## Si2GeO6 (C222)
LDA results
calculated band gap: 4.55 eV

## tetragonal Li₂MgZrO₄ (I-4m2), +0.8% uniaxial deformation along [001]
PBEsol results
V/N: 9.9 A^3/atom

## rhombohedral InBAsSb (R3m)
r2SCAN+D3(BJ) results
calculated band gap: 0.00 eV

## NiCuZn2 (Pmmm), -2.4% biaxial strain in the (010) plane
PET-OMat-S (machine-learned potential) results
strain energy: 3.074 meV per atom
average in-plane stress (tensile positive): -1.999 GPa